{"compound": "a-GaZnO (Ga:Zn = 1:2)", "system": "Ga atom (bonded to 4 O; to 5 O without the defect; 3.38 Å from the defect) at an O vacancy holding two H (charge 0; as two H on metals; the missing O was bonded to 2 Ga and 1 Zn; nearest metals Ga at 1.8 Å, Zn at 2.0 Å, Zn at 2.5 Å, Zn at 2.6 Å and Zn at 3.5 Å)", "method": "LAK on r2SCAN geometries", "remark": "such values missed their lab check; a learned potential made the glass; includes a lasting rearrangement of the glass", "gallium-71 quadrupolar coupling C_Q [MHz]": -6.3}
{"compound": "clean TiSi2(001) with the C54 structure", "system": "reaction SiMe2(NMe2)2 → SiMe2(NMe2)* + NMe2* (with further changes of bonds; SiMe2(NMe2)2 = bis(dimethylamino)dimethylsilane), 1.57 nm² cell", "method": "rev-vdW-DF2//r2SCAN+rVV10", "remark": "r2SCAN+rVV10 missed its lab check on barriers; a lower path may exist; other bonds change too; the slab has a lower form", "ΔE‡ (from the adsorbed state) [eV]": 0.35, "E_TS − E(separated reactants) [eV]": -0.86}
{"compound": "free-standing ZrO2 slab (parent phase: tetragonal P42/nmc, orientation: (110), cation layers: 6)", "system": "indexed on a 3.6 × 3.6 × 5.2 Å cell, with 1 × (O replaced by 2 Cl) on each face per 26 Å² cell", "method": "r2SCAN+rVV10", "remark": "not checked against measurements; it may have no barrier to the lower form; only metastable", "layer-averaged cation Bader charge (cation layer 1, numbered from the side with the higher vacuum level) [e]": 2.57, "layer-averaged cation Bader charge (cation layer 2, numbered from the side with the higher vacuum level) [e]": 2.68, "layer-averaged cation Bader charge (cation layer 3, numbered from the side with the higher vacuum level) [e]": 2.69, "layer-averaged cation Bader charge (cation layer 4, numbered from the side with the higher vacuum level) [e]": 2.69, "layer-averaged cation Bader charge (cation layer 5, numbered from the side with the higher vacuum level) [e]": 2.68, "layer-averaged cation Bader charge (cation layer 6, numbered from the side with the higher vacuum level) [e]": 2.57}
{"compound": "amorphous Si2N2O (1.7 NH2/nm², 3.4 OH/nm², 3.4 NH/nm²)", "system": "reaction N-H* + PH2(tBu) → N-PH2* + isobutane (PH2(tBu) = (tert-butyl)phosphine), 1.18 nm² cell", "method": "ωB97M-V//r2SCAN+rVV10", "remark": "not checked against measurements; its edge-sharing tetrahedra may be unusually reactive; one patch of a glass that a learned potential made; the slab has a lower form", "ΔE_rxn (separated reactants → adsorbed products) [eV]": -0.47, "overall energy change of reaction from isolated reactants to isolated products [eV]": -0.19, "overall reaction energy, separated reactants to separated products (annealed surface) [eV]": -0.30, "ΔE_des (gaseous product) [eV]": 0.28}